amorphous Ga-Zn mixed oxide with a molar Ga-to-Zn ratio of 2:1, Ga atom (bonded to 4 O at 1.81 to 1.90 Å) (the higher in coupling of 2 such), melt-quench model no. 1, without defects
functional: HSE06 on r2SCAN geometries
remark: such values missed their lab check; a learned potential made the glass
C_Q(⁷¹Ga): 18.6 MHz

reaction (MeCp)* → cyclo[C(CH2)CHCHCHCH]* + H* on Si-terminated PtSi(011) (axes b < a < c)
functional: optB88-vdW//rev-vdW-DF2
remark: the same calculation in rev-vdW-DF2 missed its lab check; the barrier may be too low, as DFT didn't follow the whole path
E_TS − E_IS, with the adsorbed reactant as initial state: 0.80 eV

H2O2-induced oxidation in water of the Ge–Si linkage in a Ge(OH)2F–SiH3 cluster representing SiGe, with 3 extra water molecules treated explicitly, 1 mol L⁻¹ etchant, oxidation via a multistep mechanism
functional: ωB97M-V/C-PCM//B3LYP-D4
remark: this method missed its lab check; no saddle was found, so a constrained structure stands in for it
G(TS1) − G(separated reactants) for Si–O formation at 25 °C: 34.9 kJ mol⁻¹

the gas-phase oxidative addition CoCp(CO) + CH3CH2I → Co(C2H5)CpI(CO)
functional: ωB97M-V//ωB97X-D3(BJ)
remark: this method missed its lab check on transition metals' reaction enthalpies
molar reaction enthalpy Δ_rH at T = 298 K: -71.6 kJ mol⁻¹
Gibbs free energy of reaction at 100 °C and 1 bar: 3.0 kJ mol⁻¹
Gibbs free energy of reaction at 200 °C and 1 bar: 23.2 kJ mol⁻¹
Gibbs free energy of reaction at 300 °C and 1 bar: 43.2 kJ mol⁻¹
Gibbs free energy of reaction at 400 °C and 1 bar: 63.1 kJ mol⁻¹

association equilibrium [TiO(OH)4]²⁻ + C2H4O2 ⇄ [TiO(C2H3O2)(OH)3(H2O)]²⁻ in aqueous medium, ligand, in any protonation state: acetate
functional: PBE0-D3(BJ)/SMD//B3LYP-D4 with 12 explicit outer waters
remark: not checked against measurements, and ωB97M-V/SMD's mean absolute error on binding constants is 1.8 log units
base-10 logarithm of the equilibrium constant at 25 °C: 4.5

In-doped tetragonal (P42/nmc) ZrO2 with In on 12.5% of cation sites and compensating vacancies on 3.12% of O sites, relaxed lattice parameters and positions (zero stress), one Zr28In4O62 SQS, no configurational averaging
functional: r2SCAN+rVV10
effective CN of In: 6.1
d_mean(In), bond length: 2.193 Å
effective CN of Zr: 6.7
d_mean(Zr), bond length: 2.156 Å
effective CN of O: 3.4
d_mean(O), bond length: 2.159 Å

the gas-phase reaction W(C2Me2)(CO)5 → W(C2Me2)(CO)4 + CO, C2Me2: 2-butyne
functional: CCSD(T)//PBE0-D3(BJ)
BDE at 298 K: 76.7 kJ mol⁻¹

gas-phase dissociative ionization e⁻ + InMe(NEt2) → In(NEt2) + CH3⁺ + 2 e⁻
functional: B2GP-PLYP-D3(BJ)//ωB97X-D3(BJ)
remark: not checked against measurements
thermochemical threshold at 0 K: 10.41 eV

bare Ru(0001), reaction Ru(chd)(CO)3 → C9H7O3Ru* + H* (by C-H scission; Ru(chd)(CO)3 = tricarbonyl(1,3-cyclohexadiene)ruthenium) at a full inhibitor layer of (dimethylamino)trimethylsilane (bound by SiMe3(NMe2) → SiC5H14N* + ½ H2; 1.9 per nm²), 1.57 nm² cell
functional: r2SCAN+rVV10
remark: not checked against measurements; the inhibitors move aside, over an unknown barrier
reaction energy from the separated reactants to the adsorbed products: -2.52 eV

Al5W in P6322, antisite disorder, long-range order parameter 0.74, where 1 is ordered and 0 random
functional: PBEsol
minimum W–W nearest-neighbor distance: 2.62 Å
d_min(W–Al): 2.62 Å
minimum Al–Al nearest-neighbor distance: 2.63 Å

cubic Ir in Fm-3m, hop of a single Ta impurity into an adjacent Ir vacancy, jump distance 2.72 Å, fractional displacement (0, 0.5, 0.5)
functional: r2SCAN + a wind-force scattering model
remark: this method missed its lab check; its sign is often wrong in transition metals
electron-wind parameter K = ρZ_wind for I ∥ jump vector, counted negative when the wind drives the atom along the electron flow: 120 μΩ-cm

a-InGaZnO (In:Ga:Zn = 2:1:1), In atom (with a share of the trapped electrons; neighbours O at 2.10, 2.11, 2.13 and 2.54 Å; nearest metal In at 2.98 Å; 1.7 Å from the defect) at an O vacancy (charge 0; the missing O was bonded to 4 In; nearest metals In at 1.7 Å, In at 1.9 Å, In at 2.4 Å, In at 2.7 Å and In at 3.6 Å)
functional: HSE06 on r2SCAN geometries
remark: such values missed their lab check, which had only other elements; a learned potential made the glass
C_Q(¹¹⁵In): -181 MHz
EFG tensor asymmetry: 0.75

monoclinic As2Se3 in C2/m, Hf-for-As substitution, Wyckoff letter i, multiplicity 4, first shell of 6 Se, mean neighbour distance 2.68 Å, atoms exchanged with the pure elements
functional: HSE06
remark: a hybrid suits this metal reservoir poorly; not checked against measurements
defect formation enthalpy with the Fermi energy at midgap: -4.05 eV
most stable charge state with the Fermi level at midgap: 1 e
energy of formation for net charge +1 with the electron chemical potential at the VBM: -4.56 eV
energy of formation for net charge -1 with the electron chemical potential at the VBM: -2.92 eV

monoclinic ZrO2(-111) hydroxylated to 4.5 bridged OH groups/nm², surface Zr atom (bonded to 6 O, and to Cl of the adsorbate; 1.6 Å below the adsorbate-free surface's top heavy atom) beside the adsorbed product of the step O-HfCl3* + H2O → O-HfCl2(OH)* + HCl (earlier: HfCl4 binds at O-H and loses Cl as HCl), adsorbed at an areal density of 0.75/nm²
functional: HSE06 ΔSCF on r2SCAN+rVV10 geometries
remark: its lab check passed, but had no case like this; the product may have lower forms; less sure for a transition metal in a compound
XPS chemical shift of Zr 3d5/2 from the substrate component: -0.18 eV

clean MgO(100) surface, surface O atom (bonded to 4 Mg, and to Hf of the adsorbate; 0.4 Å above the adsorbate-free surface's top heavy atom) beside intact adsorbed Hf(NMe2)4, adsorbed at an areal density of 0.71/nm²
functional: PBEsol ΔSCF on r2SCAN+rVV10 geometries
remark: its lab check passed, but had no case like this
O 1s core-level binding energy (CLBE, from the surface's pre-adsorption vacuum level, aligned to one measured peak): 534.20 eV
XPS chemical shift of O 1s from the substrate component: 0.16 eV

clean NiAl(110) surface, C atom (bonded to 2 O, and to Ni of the surface) of intact adsorbed CO2, adsorbed at an areal density of 1.08/nm²
functional: r2SCAN ΔSCF on r2SCAN+rVV10 geometries
remark: its lab check passed, but had no case like this; at best metastable, as a reacted form is lower
carbon 1s electron binding energy below the Fermi level after calibration against a single experimental peak: 286.68 eV

gaseous Mo(tBu)F5, name: (tert-butyl)pentafluoromolybdenum
functional: ωB97M-V//ωB97X-D3(BJ)
remark: not checked against measurements
vertical IE: 10.28 eV
adiabatic IE to a weakly bound cationic complex of fragments: 7.12 eV
EA_vert: 2.95 eV
electron affinity (adiabatic): 3.52 eV
anion vertical detachment energy: 3.96 eV

bond scission of adsorbed CCCCC that gives CCC* and C2* on Si-terminated MoSi2(112) with the tetragonal crystal structure
functional: optB88-vdW//rev-vdW-DF2
remark: the same calculation in rev-vdW-DF2 missed its lab check; the surface itself rearranges
E_TS − E_IS, with the adsorbed reactant as initial state: 1.98 eV

bcc-W(110)/B1-TiN(001)/bcc-W(110) trilayer with 2 atomic layers of TiN, layers given from bottom to top, coincidence supercell of 15:12:15 surface cells, strain ≤ 2.2%, close-packed directions rotated by 8° then 8° from one crystal to the next
functional: r2SCAN + Landauer transport
remark: this method missed its lab check on sharp joins of pure metals; an idealized interface
ASR (area-specific resistance): 2.21 fΩ m²
mean reflection coefficient for electrons: 63.8 %
G/A (Landauer): 0.2889 ×10¹⁵ S/m²

amorphous H12Si108 (a-Si:H, 10 at.% H), reaction Si-H + H2 → Si-H + H2 of one molecule with one Si-H bond, at one 1.5 Å bond picked for a low product, with the attacked Si bonded to 1 H and 3 Si, and the leaving H to 1 Si, in the product
functional: r2SCAN+rVV10
remark: a learned potential made the glass
Bader charge on the attacked Si atom: 0.61 e
Bader charge of the molecule-derived attacking H: -0.63 e

GaAl7N8 in Cm, interstitial Co, an ordered alloy
functional: DD-RSH-CAM
remark: a lower state may be missing; less sure for a partly filled d or f shell; this method missed its lab check
ε(2+/+) − E_v: 2.61 eV
E_c − ε(2+/+): 3.38 eV

bare (0001)-oriented α-Al2O3 substrate, ordered monolayer of the amine C4H11N (R-NH2 → RNH2*, R = butyl)
functional: rev-vdW-DF2
remark: not checked against measurements; a small difference, which magnifies errors
ΔE_rxn per additional molecule for a coverage change from 2.56 to 3.41 nm⁻² (exothermic if negative): -1.5 eV
ΔE_rxn per additional molecule for a coverage change from 3.41 to 5.11 nm⁻² (exothermic if negative): -1.1 eV

the gas-phase dissociation AsCl2(NCO) → AsCl2 + NCO
functional: B2GP-PLYP-D3(BJ)//ωB97X-D3(BJ)
remark: not checked against measurements
bond dissociation energy at 0 K: 3.35 eV

gas-phase ion-pair formation e⁻ + Hf(OMe) → Hf⁺ + OCH3⁻ + e⁻
functional: PBE0-D3(BJ)//ωB97X-D3(BJ)
remark: not checked against measurements; an atom's spin-orbit lowering may be too small
thermochemical threshold at 0 K: 10.28 eV

gaseous CHBr3, name: tribromomethane
functional: r2SCAN-D4//ωB97X-D3(BJ)
remark: this method's mean absolute error is over its lab check's limit
vertical IE: 9.84 eV

cyclo[CH2CH2CH2CH2CH2CH2] adsorbed on Al-terminated γ-TiAl(110)
functional: r2SCAN+rVV10//rev-vdW-DF2
remark: the same calculation in rev-vdW-DF2 missed its lab check; the slab's lower magnetic state isn't used
ΔE_ads (negative for stable adsorption): -0.37 eV
E_f (vs. CH4(g), H2(g)): 3.98 eV

NF3 adsorbed on fluorinated wurtzite ZnO(10-10), with 11.9 F per nm², coverage 0.75 per nm², reacted: split into NO (with O from the surface, unbound) and 3 × F (on Zn), 3 F-N bonds opened
functional: ωB97M-V//r2SCAN+rVV10
remark: not checked against measurements; the surface is metastable, as it has a lower form; other products may be lower
reactive adsorption energy from the gas (negative if exothermic): -4.52 eV

non-crystalline InGaZnO4, O atom (bonded to 1 Ga and 2 Zn; to 1 Ga and 3 Zn without the defect; 3.96 Å from the defect) at an O vacancy holding one H (charge +1; as H on metal; the missing O was bonded to 1 In, 1 Ga and 2 Zn; nearest metals Ga at 1.9 Å, Zn at 2.3 Å, Zn at 2.4 Å, In at 2.5 Å and Zn at 3.2 Å)
functional: r2SCAN
remark: such values missed their lab check; a learned potential made the glass; the sign means little, as η is near 1
¹⁷O quadrupolar coupling constant C_Q: 5.20 MHz
EFG tensor asymmetry: 0.96

cleavage of oxygen from surface-bound WOI2, with WI2 and O both staying adsorbed, on tetragonal WSi2(112) terminated by silicon
functional: harmonic transition-state theory on RPBE//rev-vdW-DF2
remark: the surface itself rearranges; the saddle has no imaginary mode on a rigid slab; the barrier may be too low, as DFT didn't follow the whole path
log10 of the forward rate constant in s⁻¹ at 200 °C: 7.8
log10 of the forward rate constant in s⁻¹ at 300 °C: 8.6
log10 of the forward rate constant in s⁻¹ at 400 °C: 9.2
log10 of the reverse reaction rate per site in s⁻¹ at unit coverages and 300 °C: 2.9

a-Si3N4 with 4.3 NH2/nm² and 4.3 NH/nm², reaction EtOH → OEt* + H* (by O-H scission, opening one of the surface's Si-N bonds; EtOH = ethanol), 1.16 nm² periodic slab, gas held at 10 Pa
functional: transition-state theory on rev-vdW-DF2//r2SCAN+rVV10
remark: this method missed its lab check on sticking probabilities; its edge-sharing tetrahedra may be unusually reactive; one patch of a glass that a learned potential made; the product can fall back, so it assumes a further step that takes 1 s; the slab has a lower form
base-10 logarithm of the per-site net rate in s⁻¹ at 150 °C, assuming no competing reactions: -5.9
base-10 logarithm of the per-site net rate in s⁻¹ at 250 °C, assuming no competing reactions: -5.0
base-10 logarithm of the per-site net rate in s⁻¹ at 350 °C, assuming no competing reactions: -5.9
base-10 logarithm of the per-site net rate in s⁻¹ at 450 °C, assuming no competing reactions: -6.8

diamond cubic Si, Ge–Zn complex (Ge_Si–Zn_Si), charge +1, spin 3/2, about C3v symmetry, nucleus: Si with 4 Si at 2.36 Å, 6.01 Å from the atom with the most spin, mean of 3 alike
functional: PBEsol on HSE06 geometries
remark: the ground state is unsure; probably depends on the cell's size; sensitive to the k-mesh; the isotropic part lacks core polarization
A_iso(²⁹Si): -2.68 MHz
anisotropic part b of the silicon-29 hyperfine interaction (where A∥ = a + 2b): -1.26 MHz

c-In2O3, Cu-for-In substitution, lowest-energy configuration for each charge state
functional: HSE06
remark: the spin is unsure; not checked against measurements
ε(+/0) − E_v: 0.30 eV
rate of change with pressure of E_T − E_V for the (+1/0) level: -13 meV/GPa
pressure coefficient of E_C − ε(+1/0): 50 meV/GPa